| Compound | Case | Method | Remark | log10 of the site-normalized net reaction rate in s⁻¹ at 150 °C, with competing channels neglected | log10 of the site-normalized net reaction rate in s⁻¹ at 250 °C, with competing channels neglected | log10 of the site-normalized net reaction rate in s⁻¹ at 350 °C, with competing channels neglected |
|---|---|---|---|---|---|---|
| amorphous Si3N4 with 4.3 NH2 and 4.3 NH per nm² | reaction N-H* + Mo(NtBu)2(NMe2)2 → N-Mo(NtBu)2(NMe2)* + HNMe2 (Mo(NtBu)2(NMe2)2 = bis(tert-butylimido)bis(dimethylamido)molybdenum) at a full inhibitor layer of acetic acid (bound by AcOH + NH2* → C2H3O2* + NH3; 4.3 per nm²), less one molecule per cell,, 1.16 nm² cell, gas at 10 Pa | transition-state theory on optB88-vdW//r²SCAN+rVV10 | not checked against measurements; an unconfirmed saddle; its edge-sharing tetrahedra may be unusually reactive; one patch of a glass that a learned potential made; the separated products may be too high; the slab has a lower form; with estimated vibrations | -11.9 | -10.9 | -10.2 |